At the r2SCAN level, Al5La3O12 garnet (at 300 K) shows a third- to second-order force ratio F3/F2 in percent at classical thermal displacements of 13, a 4ph percentage of the scattering rate of heat-carrying modes of 3 and a tunnelling contribution as a percentage of thermal conductivity of 12.
At the r2SCAN+U level, V4CrFeO12 (C2, #5) (at 600 K) shows a third- to second-order force ratio F3/F2 in percent at classical thermal displacements of 22, a 4ph percentage of the scattering rate of heat-carrying modes of 22 and a tunnelling contribution as a percentage of thermal conductivity of 33.
According to r2SCAN, AlPtLaO6 (P312, #149) (at 600 K) has a third- to second-order force ratio F3/F2 in percent at classical thermal displacements of 22, a 4ph percentage of the scattering rate of heat-carrying modes of 9 and a tunnelling contribution as a percentage of thermal conductivity of 15.
At the r2SCAN level, dissakisite CaLaMgAl2Si3O13H (at 600 K) shows a third- to second-order force ratio F3/F2 in percent at classical thermal displacements of 19, a 4ph percentage of the scattering rate of heat-carrying modes of 15 and a tunnelling contribution as a percentage of thermal conductivity of 46.